DFT results

- Ca5Ag [C2/m]: vdW-DF3-opt2 density of states within about 0.2 eV of the Fermi level 1.123 states/eV per atom
- TaW(3 1 1) surface [Fd-3m], d_slab = 5.8 Å: r²SCAN+rVV10 density of states within about 0.2 eV of the Fermi level 1.093 states/eV per atom
- Ta5Rh [Cmmm]: r²SCAN+SOC density of states within about 0.2 eV of the Fermi level 0.681 states/eV per atom
- Ca2Au2Cu [Immm]: AM05 (remark: doubtful: it relaxed to a cell whose proportions differ from the given one's by over 8%) density of states within about 0.2 eV of the Fermi level 0.413 states/eV per atom